First-principles data

We ran DFT (r2SCAN) on Au1 Mg2 Pd5 (I4/mmm) and found that its unscreened plasma energy of free electrons is 5.29 eV, its least unscreened plasma energy over polarisations is 5.23 eV, its plasmonic quality −ε1/ε2 at 633 nm is 0.28, its sunlight absorbed by an opaque piece is 34 %, its daylight through a 10 nm film is 26 % and its width of hyperbolic range is 0.00 eV.

When O9 Sc2 Sr3 Te1 (P-3m1) is calculated with GW (G0W0 from r²SCAN), the calculated least direct gap is 5.89 eV, the quasiparticle weight at valence top is 0.77, the quasiparticle weight at conduction bottom is 0.82, the calculated band gap with spin-orbit coupling is 5.84 eV and the calculated least direct gap with spin-orbit coupling is 5.89 eV.

We ran r²SCAN+U on C1 Ce1 Na2 O7 P1 (P2_1/m) and found that its electron density of states mass is 15 m_e, its effective density of conduction states at 300 K is 1.5e+21 per cm³, its distance to the next conduction band of its spin is 0.00 eV, its distance to the conduction bottom of the other spin is 0.72 eV, its hole density of states mass is 14 m_e and its effective density of valence states at 300 K is 1.3e+21 per cm³.

We ran r²SCAN+rVV10 on AcI2Cl (Cmcm) and found that its mean Bader basin volume (Ac) is 25.3 Å³, its mean Bader basin volume (I) is 47.4 Å³ and its mean Bader basin volume (Cl) is 34.5 Å³.

When Cu1 Ir1 Zr2 (Pmc2_1) is calculated with DFT (r2SCAN), the mean Bader charge (Zr) is 1.58 e, the mean Bader charge (Ir) is -2.11 e and the mean Bader charge (Cu) is -1.05 e.

When In1 Mn1 Pt6 (P4/mmm) is calculated with DFT (r2SCAN), the colour CIELAB (L*) is 82, the colour CIELAB (a*) is 1, the colour CIELAB (b*) is -4 and the colour CIELAB (C*) is 5.

When Ca2 Rb3 Se6 U1 (C2/m) is calculated with r²SCAN+rVV10 shifted to the HSE06 gap, the calculated onset above band gap is 0.37 eV, the onset of direct absorption at 10 per μm is 2.92 eV, the direct absorption at 589 nm is 0.00 per μm and the efficiency of an ideal solar cell 0.5 μm thick by direct absorption is 6.6 %.

When Mo1 Nb2 Ta4 (P-1) is calculated with DFT (r2SCAN), the absorption of a small sphere in water (400 to 700 nm) is 14 μm²/μm³ and the absorption of a small sphere in water (700 to 1350 nm) is 4.9 μm²/μm³.